Simulation summary

ZrSnSe4, 2D slab, +2.4% uniaxial strain in its plane, at right angles to a shortest lattice vector by DFT-PBEsol -> DOS within ~0.2 eV of E_F 0.191 states/eV per atom, E(ε) − E(0) 3.604 meV atom⁻¹, uniaxial stress (tension positive) 1.197 N/m
HfMoCO (space group P3m1) by DFT-r2SCAN -> DOS within ~0.2 eV of E_F 0.351 states/eV per atom, avg. Fermi velocity v_F 2.368 10⁵ m/s